When gaseous Pb(OH) (name: hydroxolead) is calculated with G0W0@ωB97X-D3(BJ)//ωB97X-D3(BJ) (remark: not checked against measurements), the binding energy of occupied level 1 (counted from the highest, with levels of like energy grouped) is 6.7 eV, the binding energy of occupied level 2 (counted from the highest, with levels of like energy grouped) is 10.4 eV, the binding energy of occupied level 3 (counted from the highest, with levels of like energy grouped) is 10.7 eV, the binding energy of occupied level 4 (counted from the highest, with levels of like energy grouped) is 10.7 eV, the binding energy of occupied level 5 (counted from the highest, with levels of like energy grouped) is 13.7 eV and the binding energy of occupied level 6 (counted from the highest, with levels of like energy grouped) is 14.2 eV. We ran G0W0@ωB97X-D3(BJ)//ωB97X-D3(BJ) on gaseous InMe(OH2) (name: aqua(methyl)indium) and found that its binding energy of occupied level 1 (counted from the highest, with levels of like energy grouped) is 7.1 eV. When gaseous CH3OO (name: methylperoxyl radical) is calculated with G0W0@ωB97X-D3(BJ)//ωB97X-D3(BJ) (remark: not checked against measurements), the binding energy of occupied level 1 (counted from the highest, with levels of like energy grouped) is 10.8 eV, the binding energy of occupied level 2 (counted from the highest, with levels of like energy grouped) is 11.2 eV, the binding energy of occupied level 3 (counted from the highest, with levels of like energy grouped) is 11.4 eV, the binding energy of occupied level 4 (counted from the highest, with levels of like energy grouped) is 13.5 eV, the binding energy of occupied level 5 (counted from the highest, with levels of like energy grouped) is 14.6 eV and the binding energy of occupied level 6 (counted from the highest, with levels of like energy grouped) is 14.8 eV. We ran G0W0@ωB97X-D3(BJ)//ωB97X-D3(BJ) on gaseous IrCp(NMe3) (name: (cyclopentadienyl)(trimethylamine)iridium) (remark: not checked against measurements) and found that its binding energy of occupied level 1 (counted from the highest, with levels of like energy grouped) is 5.5 eV, its binding energy of occupied level 2 (counted from the highest, with levels of like energy grouped) is 5.7 eV, its binding energy of occupied level 3 (counted from the highest, with levels of like energy grouped) is 6.4 eV, its binding energy of occupied level 4 (counted from the highest, with levels of like energy grouped) is 6.8 eV, its binding energy of occupied level 5 (counted from the highest, with levels of like energy grouped) is 7.2 eV and its binding energy of occupied level 6 (counted from the highest, with levels of like energy grouped) is 7.4 eV.